First-principles data

With DFT (PBEsol), we obtain for Sc2S2Te (P-3m1) a ΔEf of -1.63 eV atom⁻¹.
Calculations on CoIrAl2 (I4/mmm) with DFT (PBEsol) yield a ΔEf of -0.78 eV atom⁻¹.
Calculations on Fe4CoPdMn2 (I4/mmm) with DFT (PBEsol) (remark: doubtful) yield a ΔEf of 0.05 eV atom⁻¹.
With DFT (r2SCAN), we obtain for Ni3PtPd3Al (C2/c) (remark: doubtful) a ΔEf of -0.26 eV atom⁻¹.
With rSCAN, we obtain for FeGa (Pm-3m) a ΔEf of 0.09 eV atom⁻¹.
Calculations on Li2GeS3 (Imm2) with DFT (r2SCAN) (remark: doubtful: it includes the strain energy of another functional's geometry) yield a ΔEf of -1.04 eV atom⁻¹.
Calculations on CaTaNbCo3 (I4/mmm) with PET-OMat-S (machine-learned potential) yield a ΔEf of -0.04 eV atom⁻¹.
With DFT (PBEsol), we obtain for Mo2Ag2NiAl3 (P4mm) a ΔEf of 0.08 eV atom⁻¹.